DFT results

Crystal	System	Theory	Kinetic energy of the SiCl along the normal (at 9.94 fs) [eV]	Kinetic energy of the SiCl along the normal (at 20.82 fs) [eV]	Kinetic energy of the SiCl along the normal (at 35.24 fs) [eV]	Kinetic energy of the SiCl along the normal (at 50.64 fs) [eV]	Kinetic energy of the SiCl along the normal (at 72.64 fs) [eV]	Kinetic energy of the SiCl along the normal (at 99.04 fs) [eV]
H-capped Si(111) (one H per first-layer Si) functionalized with 5.2 Cl per nm² by displacement of H	recoil ejection of SiCl from the surface, kick along the outward normal to the group SiCl as a whole, which has 3 Si-Si bonds to the surface and whose Si lies 2.07 Å below the highest atom, 1.15 nm² cell at 0 K, one trajectory after a recoil of 8.998 eV	r2SCAN molecular dynamics	8.10	6.01	3.54	2.28	1.42	0.94